First-principles data

With optB88-vdW, we obtain for an Au_Ni center (next to 12 Ni) in Fe2 Ni5 in R-3m (20% Au substitution) a D(E) averaged from about 0.4 eV below to about 0.4 eV above EF of 1.167 states/eV per atom, a degree of spin polarisation around EF of -50.24 %, a total spin moment per cell of 7.5 Bohr magnetons and a largest on-site spin moment of 2.573 Bohr magnetons. With PBEsol, we obtain for a H_O center in rhombohedral LaNiO3 (sublattice concentration 1/24) (remark: doubtful) a total spin moment per cell of 0.000 Bohr magnetons. With PBEsol, we obtain for the (110) facet of Cu1 Pd2 V1 in P4/mmm (9.6 Å thin film) a surface formation energy of 2.10 J m-2. Calculations on Li2 Mg1 N2 Zn1 in R3m with PET-OMat-S (machine-learned potential) yield a softest optical mode frequency at q = 0 (negative if unstable) of 193.2 1/cm. Calculations on B1 lanthanum monoselenide with PET-OMat-S (machine-learned potential) yield a highest Γ-point phonon frequency of the simulation cell of 175.3 1/cm. With r2SCAN, we obtain for a sheet of MnAs2F12 in P-1 (2 layers) a valence band maximum below the vacuum level of 8.58 eV. With OFR2, we obtain for the (11-20) facet of Co2 Ni1 Si4 Ti2 in P-3m1 (7.6 Å thin film) a calculated band gap of 0.00 eV. With PBEsol, we obtain for Na substituting for Ba in Rb2BaO2 in C2/m (1 in 7) a lattice constant a of 6.849 Å, a lattice parameter b of 3.971 Å, a lattice constant c of 10.15 Å, a mean distance between the dopant and its 6 nearest neighbours of 2.848 Å and a ΔV_atom/V_atom of -1.958 %. Calculations on a Fe_P center in Ag1 Cu2 P1 S4 in Pmn2_1 (sublattice concentration 1/4) with r²SCAN+rVV10 yield a calculated widest gap in the density of states around EF of 0.487 eV and a calculated highest occupied to lowest unoccupied eigenvalue gap of 0.000 eV. With OFR2, we obtain for a neutral C_i center in C1 Hf2 N1 in R3m (relative to the pure elements, supercell of 28 atoms) (remark: doubtful: it includes the strain energy of another functional's geometry) a formation enthalpy of 1.07 eV. Calculations on a neutral Ir-on-La antisite in La3IrNi2Sn3 in P31m (27-atom cell) with optB88-vdW yield a D(E) averaged from about 0.4 eV below to about 0.4 eV above EF of 0.569 states/eV per atom. Calculations on a neutral W-on-Ta antisite in TaWGeSi3 in P4mm (24-atom cell, from the pure elements) with r2SCAN yield a formation enthalpy of 0.37 eV.